When GeSb2Se4 [I-4m2] is calculated with MACE-MPA-0 (machine-learned potential), the atomic volume is 26.5 Å³ per atom.

When CaO6Pb2Ru [R-3] (+4.5% uniaxial deformation along [1-100]) is calculated with PBEsol+DMFT, the theoretical band gap Eg is 0.00 eV.

We ran rev-vdW-DF2 on BiS2 [C2/m] and found that its theoretical minimum vertical band gap is 0.900 eV.

When Mg2V2O7 [P-1] (-3% biaxial strain in the (001) plane) is calculated with DFT (r2SCAN) (remark: doubtful), the average electron effective mass is 5.00 m₀.

We ran DFT (r2SCAN) on CuLa2N3 [Immm] (+2.4% (100) biaxial strain) and found that its maximum first-shell Cu–neighbour separation r_max is 2.009 Å and its strain component in the direction normal to (100) is -1.893 %.

When InPt2Y2 [P4/mbm] (-1.5% (001) biaxial strain) is calculated with DFT (r2SCAN), the cell parameter a is 7.649 Å, the unit-cell edge length c is 3.709 Å, the calculated density is 10.45 g/cm3, the mean NN distance is 2.864 Å, the shortest Y–neighbor distance in the first coordination shell is 2.834 Å and the maximum first-shell Y–neighbour separation r_max is 2.978 Å.

When GeO4Ti [I-4] (+0.75% (001) biaxial strain) is calculated with MACE-MPA-0+D3(BJ) (machine-learned potential), the total energy per atom referenced to zero strain is 0.158 meV/atom and the mean in-plane stress σ∥ (positive = tensile) is 0.173 GPa.

We ran rev-vdW-DF2 on SrCuGa [P63/mmc] (remark: doubtful: it includes the strain energy of another functional's geometry) and found that its heat of formation is -0.29 eV per atom.

We ran DFT-PBEsol on ZrTiGeSi3 [C2] (+3.6% uniaxial strain along [001]) and found that its D(E) averaged from about 0.2 eV below to about 0.2 eV above EF is 0.373 states/eV per atom, its total energy per atom referenced to zero strain is 16.36 meV/atom and its uniaxial stress (+ tensile, − compressive) is 9.492 GPa.

When C2Cr3N2Ti [C2/m] is calculated with rMS-RPBEl (remark: doubtful: it includes the strain energy of another functional's geometry), the heat of formation is -0.28 eV per atom.

When CaIn4Ti2 [I4/mmm] is calculated with HISS, the D(E) averaged from about 0.2 eV below to about 0.2 eV above EF is 0.570 states/eV per atom, the isotropic shear modulus μ (Hill approximation) is 40.53 GPa, the aggregate Young's modulus Y (VRH) is 103.3 GPa, the C11 is 124.8 GPa, the C12 is 64.87 GPa and the C13 is 39.33 GPa.

We ran B3LYP on AgCs4Li3Te8Ti2 [C2] (+2% (001) biaxial strain) and found that its theoretical minimum vertical band gap is 2.655 eV.

We ran DFT (LDA) on AuSnZn2 [P4/mmm] and found that its frequency of the lowest Γ-point optical mode (negative values denote imaginary frequencies) is 16.06 cm-1.

We ran DFT (r2SCAN) on HfPdNiGa [F-43m] and found that its bulk modulus is 174 GPa.

We ran DFT (r2SCAN) on In6Zr [Fm-3m] and found that its atomic volume is 25.2 Å³ per atom.

When FePd8 [I4/mmm] (spins antiparallel between neighbouring (001) planes) is calculated with DFT-PBEsol, the atomic volume is 14.3 Å³ per atom.